Crystal  Case  Method  Remark  Mean energy of reaction for building up this coverage from zero [eV]  Mean reaction energy between 1.1 nm⁻² and this coverage [eV]
initially clean Ru(10$\bar{1}$0) after adsorption of 2.2 O atoms per nm²  reaction 1/2 O2(g) → O(surface), surface unit cell of 0.92 nm²  rev-vdW-DF2//r²SCAN+rVV10  r2SCAN+rVV10 missed its lab check; r2SCAN+rVV10's magnetism here may be an artefact  -2.89  -2.93